Calculated properties

Q: What does DFT (PBEsol) give for HfNb3N4 (C2/m)?
A: The N(E) within ~0.2 eV of E_F is 0.376 states/eV per atom.

Q: What does MACE-MPA-0 (machine-learned potential) give for rhombohedral Cr3 Ge2 Mn3 (R32)?
A: The volume is 12.4 Å³ per atom.